Meep, on r2SCAN with the gap of HSE06 run on ScTaNbO2N3 (Cmc21), gap: HSE06, wavelength: 238, period: 100, width: 30, height: 150 finished: wire-grid polarizer extinction ratio at 238 nm = 42.6 dB, optical transmission through the wire-grid polarizer (WGP) at 238 nm = 40 %